First-principles data

crystal  symmetry  method  remark  result
cubic PdTa3  #223  r2SCAN  with spin-orbit coupling  formation energy ΔEcp relative to the most competing phases 41 meV per atom
Y6Bi17VO36  P1  r2SCAN  with spin-orbit coupling  formation energy ΔEcp relative to the most competing phases 114 meV per atom
triclinic Bi16La16O47S  #1  B3LYP  with spin-orbit coupling  formation energy ΔEcp relative to the most competing phases 106 meV per atom
RbAu3Se2  P-3m1  r²SCAN+rVV10  with spin-orbit coupling  formation energy ΔEcp relative to the most competing phases 49 meV per atom
orthorhombic Sn7Ti3O20  #65  r2SCAN  -  formation energy ΔEcp relative to the most competing phases 22 meV per atom; cohesive energy of the solid 5.41 eV atom⁻¹
monoclinic DySbTe3  #10  rev-vdW-DF2  with spin-orbit coupling  formation energy ΔEcp relative to the most competing phases 41 meV per atom
orthorhombic Pt2MgGe  #63  r2SCAN  with spin-orbit coupling  formation energy ΔEcp relative to the most competing phases 54 meV per atom
rhombohedral Ga3ScS6  #148  r2SCAN  -  formation energy ΔEcp relative to the most competing phases 138 meV per atom
tetragonal BiSbOS2  #129  r²SCAN+D4  with spin-orbit coupling  formation energy ΔEcp relative to the most competing phases 60 meV per atom
CaBiO3  P21/c  HSE06  with spin-orbit coupling  formation energy ΔEcp relative to the most competing phases 43 meV per atom
triclinic Nb8Co7BiSr16O48  #2  r²SCAN+U  with spin-orbit coupling  formation energy ΔEcp relative to the most competing phases 21 meV per atom
BiAuO2  P21/m  HSE06  with spin-orbit coupling  formation energy ΔEcp relative to the most competing phases 43 meV per atom
orthorhombic ZnSrGe2  #63  r²SCAN+rVV10  -  formation energy ΔEcp relative to the most competing phases 43 meV per atom; cohesive energy of the solid 3.39 eV atom⁻¹
orthorhombic OsScP  #46  r2SCAN  with spin-orbit coupling  formation energy ΔEcp relative to the most competing phases 54 meV per atom
orthorhombic AuV5  #65  r2SCAN  with spin-orbit coupling  formation energy ΔEcp relative to the most competing phases 32 meV per atom
monoclinic Ru2Bi5O12  #12  r²SCAN+rVV10  with spin-orbit coupling  formation energy ΔEcp relative to the most competing phases 43 meV per atom
half-Heusler BiCuMg  -  r2SCAN  with spin-orbit coupling  formation energy ΔEcp relative to the most competing phases 44 meV per atom
CsCl-type HgCe  #221  r2SCAN  -  formation energy ΔEcp relative to the most competing phases 100 meV per atom; cohesive energy of the solid 2.61 eV atom⁻¹
monoclinic RhCd7Hg8O16  #12  HSE06  with spin-orbit coupling  formation energy ΔEcp relative to the most competing phases 41 meV per atom
tetragonal GaPt5Si  #123  r2SCAN  with spin-orbit coupling  formation energy ΔEcp relative to the most competing phases 31 meV per atom
MnAl15Sn8O32  P1  r2SCAN  with spin-orbit coupling  formation energy ΔEcp relative to the most competing phases 106 meV per atom
ZrOsP  P-62m  r²SCAN+rVV10  with spin-orbit coupling  formation energy ΔEcp relative to the most competing phases 37 meV per atom
monoclinic BiYCaSe4  #10  r²SCAN+rVV10  with spin-orbit coupling  formation energy ΔEcp relative to the most competing phases 33 meV per atom
trigonal HgAs2  #164  r²SCAN+D4  with spin-orbit coupling  formation energy ΔEcp relative to the most competing phases 45 meV per atom